Computed values

With HSE06+D3(BJ), we obtain for interstitial H near the interface of amorphous HfO2 on monolayer WS2 (0.4 Å into the monolayer WS2 from interface 2, bonded to 1 O at charge +1, bonded to 1 Hf at charge -1) (remark: one site in one model; one charge is only metastable; this method missed its lab check; includes rebonding) an optical charge transition level from 0 to +1 with respect to the VBM of single-layer WS$_{2}$, positive upward of 0.53 eV, a reorganization energy in the final charge state, q = 0 → +1 of 3.67 eV and a mass-weighted atomic displacement on charge capture or emission, ΔQ (+1/0) of 8.1 amu^½ Å.